First-principles data

## ordered ZnSi$_{0.75}$Ge$_{0.25}$N$_{2}$ (P1, No. 1)
SevenNet-0+D3(BJ) (machine-learned potential) results
formation enthalpy: -0.78 eV per atom

## potassium copper selenide (K$_{5}$CuSe$_{3}$) (P-62m, No. 189)
PBEsol results
formation enthalpy: -0.83 eV per atom

## ordered Hf$_{0.5}$Ti$_{0.5}$C (Pmmn, No. 59)
PBE results
formation enthalpy: -0.95 eV per atom

## hafnium niobium carbide (HfNbC$_{2}$) (P4/mmm, No. 123)
PBEsol results
formation enthalpy: -0.83 eV per atom